Simulation summary

When an O atom (bonded to 1 In and 2 Ga; 3.30 Å from the defect) at an O vacancy (charge 0; the missing O was bonded to 2 In and 1 Ga; nearest metals In at 1.9 Å, In at 1.9 Å, Ga at 3.0 Å, In at 3.1 Å and Ga at 3.5 Å) in InGaZnO4 with an amorphous structure is calculated with r2SCAN (remark: such values missed their lab check; a learned potential made the glass), the ¹⁷O C_Q is 4.41 MHz and the asymmetry ηQ of the quadrupole coupling tensor is 0.53.